DFT results

Within rev-vdW-DF2, the band of the symmetric Mo-Cl stretch of Cl bonded to Mo (one mode per cell) at the reacting site before the step O-MoCl4* + SiH4 → O-MoHCl3* + SiH3Cl (earlier: MoCl5 binds at O-H and loses Cl as HCl) on SiO2(101) (α-cristobalite, 4.9 single silanols/nm²) (1.6 nm² cell) (remark: not checked against measurements) is found to have an out-of-plane IR intensity per cell of 14 km/mol.
The band of the antisymmetric Ru-O stretch of O bonded to C and three Ru (mixed with the skeletal bend at Ru bonded to O and 9 Ru; 2 modes per cell) at the reacting site before the step OMe* → H2C=O* + H* (earlier: OMe is adsorbed alone) on bare Ru(0001) surface (1.0 nm² cell) was studied in r²SCAN+rVV10 (remark: not checked against measurements), where its out-of-plane IR intensity per cell equals 0.0 km/mol.
The band of the rock of CH3 bonded to Si (the 3rd highest in wavenumber of 3 such; one mode per cell) at the reacting site after the step SiMe3(NMe2) → SiMe3* + NMe2* on adsorbate-free monoclinic HfO2(-111) (1.3 nm² cell) was studied in r²SCAN+rVV10 (remark: not checked against measurements; the product may have lower forms), where its out-of-plane IR intensity per cell equals 0.1 km/mol.
Within PBEsol, the band of the symmetric Mo-O stretch of O bonded to three Mo (one mode per cell) at the reacting site after the step OH* → O* + H* (earlier: OH is adsorbed alone) on bare Mo(110) (1.1 nm² cell) (remark: not checked against measurements; the product may have lower forms) is found to have an out-of-plane IR intensity per cell of 3.9 km/mol.
Within r²SCAN+rVV10, the band of the rock of CH3 bonded to N (mixed with the antisymmetric N-C stretch of CH3 bonded to N; the 3rd highest in wavenumber of 3 such; 6 modes per cell) at the reacting site after the step Si-H* + Hf(NMe2)4 → Si-Hf(NMe2)3* + HNMe2 on 4H-SiC(0001) with 1 ML of H atop the surface Si atoms (1.0 nm² cell) (remark: not checked against measurements; the product may have lower forms) is found to have an out-of-plane IR intensity per cell of 1.1 km/mol.
The band of the Si-B stretch of BH2 bonded to Si and Sn (one mode per cell) at the reacting site after the step BH3(g) → BH2* + H* (at the two atoms of one dimer (bare Si and bare Sn)) on (2×1) reconstruction of clean Si(001) (2.4 nm² cell) was studied in rev-vdW-DF2 (remark: not checked against measurements; the product may have lower forms), where its out-of-plane IR intensity per cell equals 0.4 km/mol.
The band of the wag of CH2 bonded to C and Rh (mixed with the rock of CH3 bonded to C; one mode per cell) at the reacting site after the step ZnEt2 → ZnEt* + Et* on bare Rh(111) surface (1.0 nm² cell) was studied in PBEsol (remark: not checked against measurements; the product may have lower forms), where its out-of-plane IR intensity per cell equals 0.4 km/mol.
The band of the rock of CH3 bonded to Si (the 3rd highest in wavenumber of 4 such; one mode per cell) at the reacting site after the step N-H* + SiMe3(NMe2) → N-SiMe3* + HNMe2 on amorphous Si3N4 with 4.3 NH2 and 4.3 NH per nm² (1.2 nm² cell) was studied in rev-vdW-DF2 (remark: not checked against measurements; one small patch, and a learned potential made the glass; the product may have lower forms), where its out-of-plane IR intensity per cell equals 0.8 km/mol.
Within r²SCAN+rVV10, the band of the O-H stretch of hydrogen-bonded OH bonded to two Al (the higher in wavenumber of 2 such; one mode per cell) at the reacting site before the step O-H* + O-Hf(OH)3* → (O)2Hf(OH)2* + H2O (earlier: HfCl4 binds at O-H and loses Cl as HCl, then H2O replaces the grafted group's Cl with OH, releasing HCl (three times)) on hydroxylated α-Al2O3(0001), with 15.3 bridging OH per nm² (1.4 nm² cell) (remark: not checked against measurements) is found to have an out-of-plane IR intensity per cell of 99 km/mol.
The band of the antisymmetric C-H stretch of CH3 bonded to N (the lower in wavenumber of 2 such; 2 modes per cell) at the reacting site after the step SiMe3(NMe2) → SiMe3* + NMe2* on GaAs(110) (bare) (1.4 nm² cell) was studied in PBEsol (remark: not checked against measurements; the product may have lower forms; rough, from few k-points), where its IIR per cell (in-plane, x + y) equals 120 km/mol.
The band of the antisymmetric deformation of CH3 bonded to C (4 modes per cell) at the reacting site after the step Ru(dmbd)(CO)3 → Ru(dmbd)(CO)2* + CO* (dmbd = 2,3-dimethylbutadiene) on bare W(110) surface (1.1 nm² cell) was studied in rev-vdW-DF2 (remark: not checked against measurements; the product may have lower forms), where its out-of-plane IR intensity per cell equals 13 km/mol.
Within rev-vdW-DF2, the band of the C-C stretch of CH3 bonded to C (mixed with the O-C stretch of CH bonded to two C and O; the lower in wavenumber of 2 such; one mode per cell) at the reacting site before the step O-AlMe(OiPr)* + H2O → O-Al(OH)(OiPr)* + CH4 (earlier: AlMe2(OiPr) monomer binds at O-H and loses Me as CH4) on amorphous InGaZnO4 with 6.9 OH/nm² (1.2 nm² cell) (remark: not checked against measurements; one small patch, and a learned potential made the glass) is found to have an out-of-plane IR intensity per cell of 37 km/mol.
Within PBEsol, the band of the rock of CH3 bonded to N (mixed with the antisymmetric N-C stretch of CH3 bonded to N; the 3rd highest in wavenumber of 3 such; 7 modes per cell) at the reacting site after the step Hf(NMe2)4 → Hf(NMe2)3* + NMe2* on bare p(2x2) Ge(100) slab with buckled Ge–Ge dimers (1.3 nm² cell) (remark: not checked against measurements; another conformer than in r2SCAN+rVV10; the product may have lower forms) is found to have an out-of-plane IR intensity per cell of 0.6 km/mol.
The band of the antisymmetric Mo-O stretch of O bonded to Mo (one mode per cell) at the reacting site after the step O-H* + MoO2Cl2 → O-MoO2Cl* + HCl on Si0.5Ge0.5(100) with each dimer bearing OH at its Si end and H at its Ge end, on alternating sides from dimer to dimer along the row (1.2 nm² cell) was studied in rev-vdW-DF2 (remark: not checked against measurements; one random arrangement of the alloy; the product may have lower forms), where its out-of-plane IR intensity per cell equals 1.7 km/mol.